Simulation summary

Within HSE06 hybrid DFT, the (100) surface of BaMgPt2Al (I-4m2) (8.6 Å film) (remark: doubtful: it includes the strain energy of another functional's geometry) is found to have a surface energy γ of 0.91 J/m².
The neutral V<sub>Ga</sub> defect (site 5 of 5) in InGa<sub>5</sub>As<sub>5</sub>Sb (Pm) (periodic cell with 24 atoms) was studied in r2SCAN meta-GGA, where its mean outward NN displacement Δr around the defect equals -0.257 angstrom and its maximum host-atom displacement equals 0.381 angstrom.
Within DFT-LDA, the (100) surface of Hg2SiS4 (I-42m) (8.7 Å film) is found to have an E<sub>vac</sub> − E<sub>VBM</sub> of 6.38 eV.
The (110) surface of Ti5AuIn4 (P4/mmm) (8.3 Å film) was studied in r2SCAN meta-GGA, where its mean distance to the closest neighbouring atom equals 2.869 angstrom, its vertical distance between the film's topmost and bottommost nuclei equals 6.681 angstrom and its minimum interatomic distance equals 2.733 angstrom.